Relaxed structures from a DFT study of Ag on Al's site in ScAl7N8 (Cm)

They can include metastable forms and reference structures, such as a clean host or a free molecule. Learned potentials proposed many of the starting structures, and made any amorphous part.

A periodic cell (AgAl27N32Sc4, charge -1, atomic moments summing to 0.8 μB), relaxed in r2SCAN:
64
Lattice="-5.0116 6.3218 5.4805 5.0116 6.3218 -5.4805 -5.0257 6.3218 -5.484" pbc="T T T"
Al 0.028 10.984 -8.218
N -0.644 9.425 -7.45
Al -2.515 9.477 -7.351
Al -2.441 12.607 -7.291
N -0.584 12.335 -7.13
Sc -5.009 6.336 -5.464
Al -4.98 9.511 -5.511
N -3.019 9.492 -5.486
Sc -0.037 9.517 -5.512
N 2.024 9.517 -5.506
N -2.979 12.644 -5.468
N -3.064 15.802 -5.452
Al -4.998 15.808 -5.446
N -5.685 8.032 -4.759
Al -2.428 7.892 -4.577
Al 2.529 7.929 -4.58
N -0.543 7.822 -4.519
N -5.601 10.981 -4.514
Al -2.471 11.082 -4.532
Al -2.471 14.208 -4.543
N -5.609 14.314 -4.505
N -5.617 17.286 -4.487
N -0.604 11.136 -4.435
Al 0.035 4.76 -2.768
Al -4.975 14.231 -2.755
N -3.071 4.72 -2.747
N 1.93 4.746 -2.741
Ag -4.998 7.853 -2.671
N -2.821 7.911 -2.732
Al 0.046 7.884 -2.746
N 1.972 7.884 -2.726
Al -4.986 11.092 -2.748
N -3.077 11.055 -2.724
Al 0.029 11.087 -2.71
N -3.068 14.236 -2.728
N -0.6 6.312 -1.955
N -0.524 3.187 -1.872
N -0.623 12.644 -1.927
N -5.539 12.683 -1.851
Al -2.434 3.165 -1.836
Al -2.487 6.29 -1.841
Al -7.554 9.514 -1.833
Al -2.402 9.51 -1.816
N -0.488 9.485 -1.812
N -5.741 9.737 -1.836
Al -7.449 12.646 -1.845
Al -2.499 12.647 -1.835
N -3.018 6.321 0.014
Sc -0.01 6.327 -0.016
Sc -5.013 9.468 -0.028
N -2.927 9.482 -0.01
N -7.932 12.649 -0.018
Al -4.99 12.639 -0.004
N -3.052 12.633 0.004
Al -4.979 6.283 0.074
Al -2.461 4.725 0.943
Al -2.461 7.917 0.938
Al -7.463 11.075 0.923
Al -2.466 11.053 0.936
N -5.61 7.788 0.988
N -5.59 11.159 0.969
N -3.094 4.775 2.741
Al -4.996 7.884 2.745
N -3.087 7.887 2.744

A periodic cell (AgAl27N32Sc4, charge +1, atomic moments summing to 2.3 μB), relaxed in r2SCAN with forces of up to 0.18 eV/Å left:
64
Lattice="-5.0116 6.3218 5.4805 5.0116 6.3218 -5.4805 -5.0257 6.3218 -5.484" pbc="T T T"
Al 0.04 10.972 -8.237
N -0.649 9.453 -7.427
Al -2.526 9.474 -7.34
Al -2.507 12.611 -7.291
Al -2.61 15.825 -7.317
N -0.602 12.407 -7.168
N -2.949 6.327 -5.486
Al 0.033 6.315 -5.468
N 1.976 6.316 -5.469
Al -4.963 9.548 -5.503
N -3.028 9.488 -5.473
Sc -0.026 9.501 -5.494
N 2.042 9.501 -5.49
N -2.974 12.645 -5.467
N -3.046 15.807 -5.455
Al -4.991 15.808 -5.441
N -5.697 8.055 -4.661
Al -2.42 7.891 -4.591
N -0.547 7.811 -4.508
Al 2.465 7.922 -4.55
N -5.601 10.992 -4.509
Al -2.475 11.083 -4.531
N -0.603 11.146 -4.462
Al -2.476 14.211 -4.533
N -5.612 14.328 -4.489
N -5.612 17.3 -4.496
Al -4.966 11.114 -2.77
N -3.077 4.724 -2.732
N 1.925 4.741 -2.733
Al 0.027 4.754 -2.75
Ag -5.009 7.887 -2.701
N -2.843 7.913 -2.729
Al 0.028 7.884 -2.736
N 1.949 7.88 -2.714
N -3.076 11.051 -2.718
Al 0.026 11.091 -2.722
Al -4.981 14.235 -2.74
N -3.078 14.237 -2.724
N -0.609 6.315 -1.947
N -5.748 9.665 -1.899
N -0.628 12.647 -1.93
Al -2.44 3.156 -1.828
N -0.527 3.169 -1.841
Al -2.479 6.276 -1.82
Al -2.39 9.526 -1.802
N -0.486 9.49 -1.81
Al -7.464 12.65 -1.836
N -5.547 12.658 -1.827
Al -2.507 12.651 -1.838
N -3.027 6.323 0.018
Sc -0.014 6.346 -0.004
Sc -5.018 9.486 0.008
N -2.947 9.484 -0.006
Al -4.964 6.302 0.099
Al -2.46 4.728 0.948
Al -2.465 7.921 0.948
Al -7.476 11.079 0.937
Al -2.47 11.051 0.943
N -5.603 7.812 0.987
N -5.597 11.156 0.978
N -3.09 4.774 2.748
Al -4.987 7.887 2.749
N -3.085 7.887 2.751
Sc -5.008 6.319 5.471

A periodic cell (AgAl27N32Sc4, charge +3, atomic moments summing to 0.7 μB), relaxed in r2SCAN with forces of up to 0.83 eV/Å left:
64
Lattice="-5.0116 6.3218 5.4805 5.0116 6.3218 -5.4805 -5.0257 6.3218 -5.484" pbc="T T T"
Al 0.204 10.835 -8.39
N -0.965 12.891 -7.761
N -0.619 9.481 -7.521
Al -2.476 9.511 -7.444
Al -2.925 12.728 -7.379
Al -2.614 15.854 -7.357
N -0.228 12.245 -7.018
Al -4.74 9.784 -5.665
Sc -0.094 9.655 -5.584
N -2.98 6.376 -5.525
N -2.895 9.526 -5.53
N 2.008 9.492 -5.514
N -3.02 12.671 -5.521
N -3.052 15.828 -5.487
Al -4.971 15.857 -5.5
Sc -5.068 6.504 -5.385
N -0.356 7.849 -4.628
Al -2.31 7.889 -4.64
Al 1.776 7.925 -4.569
Al -2.481 14.236 -4.575
N -5.564 17.391 -4.564
N -5.575 10.906 -4.536
Al -2.45 11.172 -4.526
N -5.594 14.405 -4.512
N -0.594 11.207 -4.397
Ag -4.782 8.234 -3.11
N -2.976 4.715 -2.777
Al 0.007 4.746 -2.84
N 1.91 4.766 -2.792
N -2.667 7.908 -2.819
Al -4.988 11.086 -2.76
Al -4.957 14.23 -2.772
Al -0.168 7.962 -2.725
N 1.738 7.996 -2.741
N -3.083 11.089 -2.742
Al 0.034 11.129 -2.654
N -3.055 14.248 -2.748
N -5.795 9.63 -1.961
Al -2.414 6.297 -1.876
N -0.507 6.294 -1.944
Al -7.481 12.672 -1.887
N -5.561 12.668 -1.904
Al -2.486 12.674 -1.857
Al -2.413 3.135 -1.828
N -0.496 3.166 -1.821
Al -2.406 9.547 -1.843
N -0.531 9.558 -1.803
N -0.589 12.705 -1.833
Sc -5.045 9.457 -0.091
Al -5.002 12.578 -0.104
N -2.919 6.333 0.007
Sc -0.092 6.378 0.048
N -2.962 9.515 -0.046
N -3.027 12.653 -0.017
Al -4.805 6.332 0.32
Al -2.439 4.677 0.945
Al -2.436 7.99 0.917
Al -7.47 11.096 0.856
Al -2.459 11.072 0.894
N -5.606 11.153 0.9
N -5.597 7.825 1.001
N -3.102 4.808 2.71
N -3.069 7.924 2.709
Al -4.958 7.908 2.753

A periodic cell (AgAl27N32Sc4, charge +3, atomic moments summing to 2.1 μB), relaxed in r2SCAN with forces of up to 0.49 eV/Å left:
64
Lattice="-5.0116 6.3218 5.4805 5.0116 6.3218 -5.4805 -5.0257 6.3218 -5.484" pbc="T T T"
N -0.502 13.009 -8.48
Al 0.08 10.912 -8.35
N -0.625 9.483 -7.479
Al -2.478 9.48 -7.425
N -0.624 12.522 -7.265
Al -2.636 12.636 -7.309
Al -2.595 15.837 -7.322
Al -4.769 9.766 -5.731
N -2.997 6.365 -5.471
N -2.925 9.504 -5.508
N 2.047 9.455 -5.479
Sc -0.055 9.602 -5.55
N -3.009 12.646 -5.484
Al -4.966 15.793 -5.503
N -3.042 15.808 -5.469
Sc -5.099 6.427 -5.3
Al -2.318 7.878 -4.593
N -5.597 17.264 -4.589
N -0.371 7.829 -4.55
Al 1.888 7.886 -4.527
N -5.567 10.858 -4.497
Al -2.438 11.144 -4.507
N -0.578 11.214 -4.462
Al -2.48 14.222 -4.547
N -5.6 14.331 -4.511
Ag -4.821 8.632 -3.428
Al 0.016 4.784 -2.814
N 1.918 4.752 -2.76
N -2.78 7.959 -2.765
Al -4.966 14.25 -2.759
N -3.077 4.729 -2.735
Al -0.062 7.921 -2.677
N 1.873 7.904 -2.685
N -3.062 11.101 -2.716
Al 0.036 11.137 -2.685
Al -4.959 11.181 -2.71
N -3.066 14.246 -2.729
N -0.519 3.179 -1.872
Al -2.492 6.314 -1.859
N -0.604 6.305 -1.932
N -5.752 9.73 -1.87
N -5.575 12.708 -1.852
Al -2.44 3.152 -1.831
Al -2.389 9.544 -1.81
N -0.497 9.532 -1.826
Al -7.503 12.666 -1.839
Al -2.466 12.684 -1.831
N -0.584 12.691 -1.809
Al -5.005 12.584 -0.055
N -2.991 6.305 0.001
Sc -0.061 6.335 0.025
Sc -5.015 9.463 -0.015
N -2.951 9.481 -0.021
N -3.025 12.624 0.009
Al -4.905 6.354 0.127
Al -2.454 7.934 0.927
Al -2.466 11.027 0.915
Al -7.498 11.083 0.911
N -5.624 11.159 0.94
Al -2.47 4.684 0.958
N -5.609 7.806 0.997
N -3.088 4.784 2.74
N -3.078 7.901 2.726
Al -4.97 7.876 2.752

A periodic cell (AgAl27N32Sc4, charge -1, atomic moments summing to 0.8 μB), relaxed in r2SCAN:
64
Lattice="-5.0116 6.3218 5.4805 5.0116 6.3218 -5.4805 -5.0257 6.3218 -5.484" pbc="T T T"
Al -0.004 11.05 -8.187
N -0.668 9.475 -7.434
Al -2.541 9.474 -7.322
Al -2.471 12.643 -7.292
N -0.561 12.643 -7.29
Al -2.54 15.812 -7.322
Sc -0.028 9.44 -5.48
Al -5.005 9.452 -5.46
N -3.072 9.481 -5.474
N 2.053 9.461 -5.474
N -2.98 12.643 -5.472
Al -5.005 15.833 -5.459
N -3.072 15.805 -5.474
Sc -5.054 12.643 -5.434
Al -2.476 11.064 -4.552
Al -2.476 14.221 -4.552
Al -2.507 7.905 -4.505
Al 2.563 7.924 -4.518
N -5.589 7.975 -4.473
N -5.635 10.921 -4.542
N -0.6 11.154 -4.517
N -5.635 14.365 -4.542
N -5.59 17.311 -4.473
N -0.698 8.01 -4.313
Al -5.007 11.014 -2.793
Al 0.005 11.069 -2.758
Al -5.007 14.272 -2.793
N -3.122 4.729 -2.683
Al 0.014 4.738 -2.669
N 1.927 4.758 -2.71
Al -5.015 7.914 -2.707
N -3.122 7.913 -2.683
Al 0.014 7.904 -2.669
N 1.927 7.885 -2.71
N -3.09 11.04 -2.741
N -3.09 14.246 -2.742
N -5.629 12.643 -2.189
N -5.679 9.489 -1.953
N -0.62 12.643 -1.974
N -0.632 6.321 -1.887
Al -7.482 12.643 -1.877
Al -2.502 12.643 -1.88
N -0.541 3.122 -1.786
Al -2.451 3.154 -1.816
Al -2.521 6.321 -1.823
Al -2.45 9.488 -1.816
N -0.541 9.52 -1.786
Ag -5.005 12.643 -0.082
Al -4.997 6.321 0.027
N -3.044 6.321 0.03
Sc -5.039 9.524 0.001
N -2.958 9.502 0.007
N -7.945 12.643 -0.013
N -2.778 12.643 -0.003
Sc -0.006 12.643 -0.023
Al -2.483 4.71 0.938
Al -2.484 7.932 0.938
N -5.611 7.809 0.963
Al -2.449 11.04 0.962
Al -7.518 11.059 0.976
N -5.709 10.954 1.167
N -3.109 4.74 2.742
Al -5.006 7.895 2.722
N -3.109 7.902 2.742

A periodic cell (AgAl55N64Sc8, charge -2), relaxed in r2SCAN:
128
Lattice="-10.0372 -6.3218 -0.0035 10.0372 -6.3218 0.0035 0.0141 -6.3218 10.9645" pbc="T T T"
N -2.937 -9.478 0.01
Al 0.029 -9.498 0.029
Sc -5.032 -9.439 0.001
N -2.543 -6.322 0.02
Sc -0.158 -6.322 0.003
N 2.001 -6.322 0.004
Al 5.024 -6.322 0.036
N 6.985 -6.322 0.021
Sc -5.032 -3.205 0.002
N -2.936 -3.166 0.01
Al 0.029 -3.146 0.029
Al -2.485 -11.047 0.946
Al 2.525 -7.89 0.932
Al 7.552 -7.918 0.949
Al 2.525 -4.754 0.932
Al 2.525 -11.071 0.957
N -0.602 -10.984 0.996
N -0.525 -8.05 1.031
Al -7.513 -7.894 0.953
Al -2.411 -7.927 0.96
N 4.418 -7.808 0.983
N 4.418 -4.836 0.983
Al -2.41 -4.716 0.96
N -0.525 -4.594 1.031
N -0.602 -1.66 0.995
N -5.72 -8.01 1.138
N -5.719 -4.635 1.137
Al 5.026 -7.897 2.745
Al 5.026 -4.746 2.745
N -3.094 -11.073 2.759
N 1.892 -11.055 2.782
Al 0.003 -11.049 2.758
N -8.146 -7.911 2.779
Al -4.991 -7.889 2.767
N -3.072 -7.885 2.765
Al 0.058 -7.933 2.767
N 1.959 -7.923 2.774
N 6.943 -7.893 2.762
Al -4.991 -4.754 2.766
N -3.072 -4.759 2.765
Al 0.057 -4.711 2.767
N 1.959 -4.721 2.775
Al 0.003 -1.594 2.759
Al 2.498 -12.644 3.641
Al -2.521 -9.479 3.645
N -0.641 -9.485 3.56
Al 7.516 -9.487 3.648
N -5.652 -6.322 3.571
Al 2.523 -6.322 3.647
N 4.403 -6.322 3.557
N -0.641 -3.159 3.56
Al -2.471 -12.644 3.661
N -0.559 -12.643 3.67
Al -7.447 -9.466 3.657
N -5.535 -9.485 3.698
Al 2.59 -9.5 3.66
N 4.503 -9.481 3.701
Al -2.43 -6.322 3.657
N -0.507 -6.322 3.671
N -2.968 -12.644 5.487
Al 0.025 -12.644 5.507
N 1.976 -12.644 5.504
Sc 5.02 -12.644 5.49
N -7.977 -9.476 5.48
Al -4.981 -9.468 5.508
N -3.028 -9.476 5.504
Sc -0.005 -9.479 5.483
N 2.06 -9.49 5.484
Al 5.056 -9.498 5.511
N 7.009 -9.49 5.507
Sc 10.032 -9.487 5.487
N -2.946 -6.322 5.484
Al 0.04 -6.322 5.52
N 1.996 -6.322 5.507
Sc 4.991 -6.322 5.511
Al -2.471 -14.211 6.428
Al 2.555 -14.237 6.429
Al -2.471 -11.076 6.429
Al 2.554 -11.051 6.429
Al 7.567 -11.079 6.438
Al -7.477 -11.038 6.434
N -5.602 -10.929 6.432
N 4.435 -8.037 6.434
Al -2.47 -7.886 6.435
Al 2.561 -7.927 6.437
N -0.588 -14.136 6.457
N -0.588 -11.151 6.457
N 4.436 -10.981 6.478
N -5.601 -7.984 6.474
N -0.592 -7.805 6.472
N -0.592 -4.838 6.472
N -3.072 -14.238 8.232
Al 0.047 -14.213 8.215
N 1.946 -14.218 8.232
N -8.135 -11.064 8.225
Al 0.047 -11.075 8.215
N 1.946 -11.07 8.232
Al -4.999 -11.047 8.201
N -3.072 -11.049 8.233
Al 5.032 -11.041 8.245
N 6.947 -11.047 8.247
Al -5.006 -7.924 8.242
N -3.09 -7.918 8.244
Al 0.017 -7.887 8.232
N 1.902 -7.903 8.228
Al 5.039 -7.919 8.203
Al 0.017 -4.757 8.232
N -5.651 -12.644 8.802
N -0.568 -12.644 8.959
N -5.658 -9.489 9.011
N 4.379 -9.477 9.014
N -0.646 -6.322 9.023
Al -2.444 -15.794 9.148
N -0.531 -15.801 9.141
Al 2.505 -15.816 9.124
Al -7.458 -12.644 9.111
Al -2.458 -12.644 9.114
Al 7.511 -12.644 9.132
Al -2.444 -9.494 9.149
N -0.531 -9.487 9.141
Al 2.505 -9.473 9.124
Al 2.548 -12.644 9.158
N 4.479 -12.644 9.151
Ag -4.821 -12.646 10.908
N 1.964 -15.807 10.963
N -7.986 -12.644 10.952
Sc 10.033 -12.644 10.962
N 1.964 -9.481 10.963

A periodic cell (AgAl55N64Sc8, atomic moments summing to 1.5 μB), relaxed in r2SCAN:
128
Lattice="-10.0372 -6.3218 -0.0035 10.0372 -6.3218 0.0035 0.0141 -6.3218 10.9645" pbc="T T T"
N -2.947 -9.478 0.006
Al 0.034 -9.483 0.025
N 1.978 -9.486 0.014
N -2.778 -6.321 0.005
N 2.057 -6.321 0.001
Al 5.05 -6.322 0.03
N 7.002 -6.322 0.018
Sc -5.023 -3.189 -0.003
N -2.947 -3.164 0.006
Al 0.033 -3.16 0.025
N 1.978 -3.158 0.015
Al -2.464 -11.053 0.941
Al 2.555 -7.89 0.941
Al 7.573 -7.911 0.945
Al 2.555 -4.753 0.942
Al 2.505 -11.067 0.977
N -0.576 -10.976 0.987
N -0.553 -8.007 1.004
Al -7.534 -7.897 0.973
Al -2.431 -7.938 0.966
N 4.443 -7.819 0.978
N 4.443 -4.823 0.977
Al -2.431 -4.704 0.967
N -0.553 -4.637 1.003
N -0.575 -1.667 0.986
N -5.687 -7.932 1.154
N -5.686 -4.709 1.156
Al -4.987 -11.075 2.742
Al 5.051 -7.89 2.746
N -3.076 -11.072 2.751
N 1.912 -11.056 2.784
Al 0.016 -11.048 2.759
Al -10.022 -7.917 2.755
N -8.125 -7.909 2.78
Al -4.965 -7.881 2.826
N -3.064 -7.883 2.766
Al 0.05 -7.922 2.76
N 1.954 -7.92 2.761
N 6.962 -7.893 2.754
Al -4.965 -4.76 2.827
N -3.064 -4.76 2.766
Al 0.05 -4.721 2.76
N 1.954 -4.724 2.762
N -0.627 -9.48 3.546
N 4.404 -6.322 3.539
N -0.627 -3.163 3.546
Al -2.505 -9.483 3.645
Al 7.533 -9.482 3.649
N -5.643 -6.321 3.595
Al 2.522 -6.322 3.643
Al -2.451 -12.643 3.656
N -0.539 -12.643 3.665
Al 2.504 -12.643 3.663
Al -7.454 -9.476 3.66
N -5.536 -9.488 3.678
Al 2.584 -9.489 3.664
N 4.502 -9.476 3.683
Al -2.419 -6.322 3.669
N -0.504 -6.322 3.669
N -2.956 -12.643 5.48
Al 0.037 -12.643 5.506
N 1.986 -12.643 5.515
Sc 5.03 -12.644 5.521
N -7.976 -9.474 5.477
Al -4.969 -9.465 5.502
N -3.018 -9.473 5.498
Sc -0.005 -9.482 5.481
N 2.061 -9.491 5.481
Al 5.068 -9.5 5.505
N 7.019 -9.493 5.502
Sc 10.032 -9.483 5.484
N -2.939 -6.322 5.488
Al 0.049 -6.322 5.519
N 2.003 -6.322 5.502
Sc 5.005 -6.322 5.49
Al -2.459 -14.212 6.415
Al 2.559 -14.239 6.432
Al -2.459 -11.075 6.415
Al 7.582 -11.08 6.439
Al -7.477 -11.036 6.417
Al 2.559 -11.047 6.432
N -5.6 -10.933 6.419
N 4.437 -8.032 6.422
Al -2.456 -7.885 6.436
Al 2.56 -7.929 6.421
N -0.578 -14.129 6.464
N -0.578 -11.157 6.464
N 4.441 -10.971 6.482
N -5.595 -7.994 6.478
N -0.576 -7.808 6.474
N -0.575 -4.836 6.473
N -3.064 -14.243 8.225
Al 0.046 -14.212 8.22
N 1.949 -14.212 8.241
Al -10.006 -11.075 8.228
N -8.108 -11.062 8.223
Al 0.046 -11.075 8.22
N 1.949 -11.076 8.241
Al -4.973 -11.019 8.164
N -3.064 -11.045 8.225
Al 5.053 -11.044 8.24
Al -4.984 -7.921 8.237
N -3.073 -7.919 8.247
Al 0.03 -7.89 8.232
N 1.928 -7.904 8.226
Al 5.064 -7.947 8.166
N 6.964 -11.046 8.25
N -5.599 -12.645 8.799
N -0.591 -12.644 9.002
N -5.637 -9.491 9.023
N 4.4 -9.475 9.025
N -0.619 -6.322 9.028
Al -2.428 -15.798 9.142
N -0.515 -15.799 9.147
Al 2.517 -15.808 9.123
Al -7.458 -12.644 9.074
Al -2.473 -12.644 9.082
Al 2.586 -12.644 9.141
Al 7.534 -12.644 9.128
Al -2.43 -9.489 9.142
N -0.515 -9.488 9.147
Al 2.516 -9.48 9.123
N 4.505 -12.644 9.151
N -7.916 -12.643 10.941
Ag -5.03 -12.64 10.876
Sc -5.009 -15.775 10.96
Sc -0.014 -12.644 10.96
Sc 0.023 -6.321 10.952

A periodic cell (AgAl55N64Sc8, charge +2, atomic moments summing to 1.5 μB), relaxed in r2SCAN:
128
Lattice="-10.0372 -6.3218 -0.0035 10.0372 -6.3218 0.0035 0.0141 -6.3218 10.9645" pbc="T T T"
N -2.929 -9.493 0.004
Al 0.014 -9.48 0.02
N 1.968 -9.475 0.013
N -3.011 -6.322 0.005
Al 5.056 -6.322 0.026
N 7.001 -6.322 0.014
N -2.928 -3.151 0.004
Al 0.013 -3.163 0.02
N 1.968 -3.17 0.014
Al -2.443 -11.071 0.941
Al 2.561 -7.881 0.943
Al 7.595 -7.895 0.944
Al 2.561 -4.763 0.943
N -0.545 -11.003 0.972
Al 2.51 -11.004 0.996
Al -7.528 -7.963 0.994
N -0.593 -7.988 0.987
Al -2.467 -7.945 0.967
N 4.445 -7.811 0.985
N 4.445 -4.833 0.984
Al -2.468 -4.699 0.967
N -0.593 -4.657 0.986
N -0.544 -1.639 0.97
N -5.667 -7.988 1.157
N -5.666 -4.657 1.157
Al -4.973 -11.085 2.742
N -3.066 -11.077 2.747
N 1.95 -7.92 2.75
Al 5.064 -7.881 2.746
Al 0.016 -11.054 2.761
N 1.92 -11.055 2.778
Al -10.022 -7.911 2.757
N -8.117 -7.911 2.775
N -3.058 -7.884 2.77
Al 0.042 -7.918 2.751
N 6.972 -7.889 2.75
N -3.058 -4.76 2.77
Al 0.041 -4.726 2.751
N 1.949 -4.724 2.75
Al 5.1 -11.078 2.855
Al -4.937 -7.888 2.852
N -0.622 -9.481 3.536
N 4.399 -6.322 3.537
N -0.622 -3.163 3.534
Al -2.496 -9.491 3.642
Al 7.541 -9.474 3.645
N -5.636 -6.322 3.568
Al 2.512 -6.322 3.636
Al -2.443 -12.644 3.659
N -0.527 -12.644 3.676
Al 2.509 -12.644 3.662
Al -7.46 -9.486 3.664
N -5.537 -9.496 3.672
Al 2.578 -9.48 3.667
N 4.501 -9.471 3.675
Al -2.414 -6.322 3.678
N -0.506 -6.322 3.66
N -2.96 -12.643 5.48
Al 0.049 -12.643 5.518
N 1.998 -12.644 5.51
Sc 5.018 -12.643 5.513
N -7.977 -9.475 5.477
Al -4.96 -9.469 5.504
N -3.016 -9.482 5.495
Sc -0.009 -9.484 5.48
N 2.061 -9.49 5.48
Al 5.077 -9.495 5.507
N 7.021 -9.483 5.497
Sc 10.028 -9.481 5.483
N -2.949 -6.321 5.489
Al 0.046 -6.322 5.508
N 2.002 -6.322 5.498
Sc 5.003 -6.322 5.479
Al -2.453 -14.208 6.414
Al 2.557 -14.24 6.434
Al -2.452 -11.079 6.415
Al 7.582 -11.078 6.432
Al -7.497 -11.037 6.411
Al 2.557 -11.048 6.433
N -5.613 -10.946 6.437
N 4.425 -8.018 6.44
Al -2.455 -7.886 6.429
Al 2.542 -7.929 6.413
N -0.575 -14.127 6.476
N -0.574 -11.16 6.476
N 4.444 -10.962 6.479
N -5.593 -8.003 6.476
N -0.575 -7.804 6.469
N -0.575 -4.838 6.468
N -3.066 -14.253 8.229
Al 0.038 -14.208 8.232
N 1.944 -14.206 8.244
N -8.109 -11.063 8.227
Al 0.038 -11.079 8.232
N 1.944 -11.081 8.244
Al 5.062 -11.054 8.233
N 6.972 -11.051 8.246
Al -4.95 -10.969 8.161
N -3.066 -11.033 8.229
Al 5.086 -7.995 8.163
Al -4.975 -7.911 8.23
N -3.066 -7.913 8.243
Al 0.022 -7.892 8.223
N 1.928 -7.902 8.23
Al 0.022 -4.75 8.223
N -5.583 -12.643 8.8
Al -7.473 -12.643 9.02
N -0.641 -12.644 9.035
N -5.64 -9.481 9.028
N 4.397 -9.483 9.032
Al -2.417 -15.812 9.137
N -0.51 -15.802 9.144
Al 2.509 -15.796 9.122
Al -2.518 -12.644 9.074
Al 2.597 -12.643 9.138
N 4.513 -12.643 9.146
Al 7.549 -12.643 9.134
Al -2.417 -9.474 9.136
N -0.51 -9.484 9.145
Al 2.508 -9.49 9.121
N -0.592 -6.321 9.058
Sc -9.913 -12.642 10.945
N -7.712 -12.645 10.943
Ag -5.203 -12.647 10.911
Sc -4.976 -9.456 10.945
Sc 5.061 -9.51 10.949
Sc 0.029 -12.644 10.959
N 2.089 -12.644 10.962

A periodic cell (AgAl55N64Sc8, charge +4), relaxed in r2SCAN with forces of up to 0.15 eV/Å left:
128
Lattice="-10.0372 -6.3218 -0.0035 10.0372 -6.3218 0.0035 0.0141 -6.3218 10.9645" pbc="T T T"
N -2.961 -9.469 0.013
N 2.049 -9.49 0.011
N 2.073 -6.354 0.004
Al 5.115 -6.319 0.006
N 7.162 -6.323 0.019
N -2.994 -3.179 0.009
Sc -5.072 -9.34 0.068
N -7.821 -6.38 0.118
Sc -5.079 -3.294 0.055
N -6.476 -6.393 0.715
Al -2.446 -11.024 0.938
Al -2.37 -7.926 0.948
Al 2.592 -7.876 0.946
N 4.507 -7.856 0.94
Al 2.572 -4.816 0.938
N 4.491 -4.789 0.934
N -0.292 -10.975 0.975
Al 1.799 -10.988 1.029
N -0.517 -8.025 1
Al 7.594 -7.957 0.956
Al -2.375 -4.708 0.953
N -0.531 -4.64 1.022
N -0.454 -1.727 0.999
Al -8 -8.137 1.066
N -6.13 -7.59 1.162
Al -4.956 -11.067 2.719
N -3.032 -11.065 2.729
N -3.12 -7.869 2.702
Al 5.095 -7.865 2.725
N 7.001 -7.89 2.75
N -3.076 -4.75 2.733
N 1.898 -11.05 2.844
Al 0.079 -7.922 2.753
N 1.985 -7.925 2.753
Al -4.991 -7.826 2.848
Al 0.072 -4.73 2.765
N 1.979 -4.731 2.755
Al -0.04 -11.045 2.87
N -8.189 -7.939 2.88
Al 9.987 -7.933 2.851
Al 5.179 -11.067 3.108
N -0.652 -9.453 3.543
N 4.432 -6.31 3.507
Al -2.523 -9.463 3.638
N 4.504 -9.461 3.643
N -5.536 -9.448 3.614
N -5.671 -6.278 3.571
N -0.503 -6.332 3.648
Al 2.541 -6.324 3.643
N -0.64 -3.199 3.568
Al -2.458 -12.637 3.677
N -0.551 -12.645 3.696
Al 2.465 -12.646 3.702
Al -7.456 -9.512 3.7
Al 2.583 -9.467 3.683
Al 7.549 -9.466 3.669
Al -2.403 -6.34 3.656
N -2.965 -12.641 5.482
Al 0.045 -12.645 5.544
N 2.005 -12.649 5.534
N -7.956 -9.491 5.498
Al -4.965 -9.469 5.499
N -3.032 -9.473 5.475
Sc 0.005 -9.471 5.476
N 2.082 -9.488 5.486
N 7.001 -9.483 5.495
N -2.971 -6.32 5.455
Al 0.053 -6.324 5.503
N 2.015 -6.327 5.497
Sc 5.005 -6.319 5.48
Sc 0.012 -3.171 5.493
Sc 5 -12.662 5.57
Al 5.074 -9.474 5.558
Al 2.568 -14.254 6.447
Al -2.45 -14.205 6.417
Al -2.45 -11.07 6.403
Al 7.576 -11.077 6.418
Al -7.469 -11.049 6.415
Al 2.569 -11.045 6.442
N -5.593 -10.94 6.43
Al -2.463 -7.888 6.411
Al 2.558 -7.927 6.419
N -0.584 -7.807 6.449
N -0.571 -14.14 6.463
N -0.567 -11.143 6.455
N 4.457 -10.958 6.503
N -5.589 -8.02 6.503
N 4.434 -8.008 6.464
N -0.584 -4.844 6.454
N -3.053 -14.225 8.232
Al 0.082 -14.211 8.203
N -8.108 -11.067 8.243
N -3.05 -11.057 8.216
Al 0.078 -11.077 8.201
N 1.983 -11.076 8.243
Al -4.943 -11.021 8.16
N 6.975 -11.038 8.238
N -3.062 -7.92 8.23
Al 0.019 -7.916 8.193
N 1.923 -7.914 8.247
Al 5.089 -7.93 8.195
Al 0.025 -4.744 8.198
N 1.985 -14.232 8.253
Al 5.072 -11.033 8.27
Al -4.961 -7.924 8.259
N -5.62 -12.624 8.88
Al -7.456 -12.651 8.983
Al -2.377 -12.638 9.047
N -0.519 -12.645 8.978
N -0.607 -6.329 8.974
Al -2.436 -15.79 9.126
N -0.515 -15.798 9.126
Al 2.556 -15.813 9.107
Al 2.603 -12.652 9.149
Al 7.54 -12.642 9.071
N -5.582 -9.501 9.096
Al -2.447 -9.496 9.12
N -0.533 -9.495 9.129
Al 2.534 -9.5 9.116
N 4.438 -9.455 9.11
N 4.54 -12.642 9.159
Ag -4.643 -12.477 10.747
Al 0.048 -15.728 10.909
Al 0.018 -9.572 10.928
N 1.955 -9.588 10.946
Sc -0.142 -6.391 10.885
N -2.608 -12.635 10.957
Sc -0.025 -12.643 10.951
